At the PBEsol level, Al₇CuBa₂ (No. 115) shows a calculated E_gap of 0.0 eV.
At the B3PW91 level, BeS (No. 136) ((001)-plane biaxial strain: +1.5%) shows a calculated E_gap of 4.8 eV. In experiments on unstrained BeS (F-43m), the band gap is 5.5 eV.
At the N12-SX level, Zn₂MgSSe₂ (No. 119) (under biaxial strain of +3% in the (100) plane, other dimensions fixed) shows a calculated E_gap of 2.8 eV.
According to DD-RSH-CAM, SrAs₂Se₄ (No. 1) has a calculated E_gap of 1.9 eV.
At the PBEsol+U level, ordered Hg₀.₈Cd₀.₂S (No. 119) shows a calculated E_gap of 0.0 eV.
According to HSE06, LuScIn4S8 (C2/m) (-2% biaxial strain in the (010) plane) has a calculated E_gap of 0.0 eV.
At the r2SCAN level, Al₂GaSc₃N₆ (No. 156) (same cell size and shape as In₃GaAl₂N₆) shows a calculated E_gap of 3.2 eV.
At the HSE06 level, CdSnSe2 (C2/m) shows a calculated E_gap of 0.0 eV.
According to DD-r2SCANH, Al₂GaIn₅O₁₂ (No. 1) ((100)-plane biaxial strain: +2%) has a calculated E_gap of 4.3 eV.
At the HSE06 level, SrBaSe₂O₆ (No. 148) (under uniaxial strain of +1% in the [11̄00] direction) shows a calculated E_gap of 5.7 eV.
At the PBEsol level, In₂SiGeO₇ (No. 74) shows a calculated E_gap of 1.6 eV.
According to DSH, BiCdSrF (No. 129) (under uniaxial strain of +2% in the [110] direction) has a calculated E_gap of 1.0 eV.
At the HSE06 level, Mg2CdZn3Se6 (P3m1) shows a calculated E_gap of 2.3 eV.
According to HSE06, Ba3Pt3AlZn2In3 (Cm) has a calculated E_gap of 0.0 eV.
At the PBEsol level, HgBa₄ (No. 87) shows a calculated E_gap of 0.0 eV.
At the TPSSh level, AlInSc₂N₄ (No. 99) (under biaxial strain of +2.25% in the (001) plane, other dimensions fixed) shows a calculated E_gap of 1.1 eV.